DFT results

crystal & symmetry & system & functional & result \\
\hline
TiAuGa$_{2}$ & P4/mmm & - & WC & near-Fermi-level density of states (DOS, window half-width ≈ 0.4 eV) 0.484 states/eV per atom \\
CoIr$_{3}$Pt$_{8}$ & C2/m & - & AM05 & near-Fermi-level density of states (DOS, window half-width ≈ 0.4 eV) 1.375 states/eV per atom; spin polarization P close to the Fermi level -11.90 %; largest on-site spin moment 1.980 μ_B \\
Mn$_{3}$Pb & P4mm & at the lattice parameters of Mn$_{3}$Sn & LDA & near-Fermi-level density of states (DOS, window half-width ≈ 0.4 eV) 1.045 states/eV per atom; largest on-site spin moment 1.949 μ_B \\
PdAlO$_{2}$ & R-3m & - & optB88-vdW & near-Fermi-level density of states (DOS, window half-width ≈ 0.4 eV) 0.176 states/eV per atom \\